Computed values

[r2SCAN] PaOs3B (Pm-3m) (remark: metallic, and in good metals electrons carry most of the heat): Debye average elastic wave velocity (vm) = 3.14 km/s, maximum sound velocity over all directions = 5.54 km/s, slowest speed of sound in any crystal direction = 2.53 km/s, polycrystalline acoustic impedance = 93.3 MRayl, κ_min (Cahill, 300 K) = 0.89 W/(m K)
[r2SCAN] lithium borocarbide (P63/mmc): Debye average elastic wave velocity (vm) = 7.89 km/s, maximum sound velocity over all directions = 17.58 km/s, slowest speed of sound in any crystal direction = 5.11 km/s, polycrystalline acoustic impedance = 27.4 MRayl, κ_min (Cahill, 300 K) = 1.89 W/(m K)